First-principles data

Within r2SCAN+rVV10, Pca2₁ HfO2 with 6.25% Lu on cation sites, compensated by vacancies on 1.56% of O sites (film orientation (001), +2% biaxial strain, Hf30Lu2O63 simulation cell, one quasi-random structure) is found to have a mean Born effective charge of Lu of 3.83 e, a mean Born effective charge of Hf of 5.16 e and a mean Born effective charge of O of -2.58 e.